First-principles data

Calculations on Cs3SO4F in P-43m with PBEsol yield a Poisson's ratio (Hill average) of 0.305, a longitudinal speed of sound in a polycrystal of 3.199 km/s, a transverse speed of sound in a polycrystal of 1.695 km/s and an elastic Debye temperature of 199.3 K.
With PBEsol, we obtain for Ca2LaBiO6 in C2/m a hole mass (harmonic mean over directions) of 1.513 m_e, a shear modulus (Hill average) of 48.08 GPa, a Young's modulus (Hill average) of 127.3 GPa, a Poisson's ratio (Hill average) of 0.324 and a longitudinal speed of sound in a polycrystal of 5.643 km/s.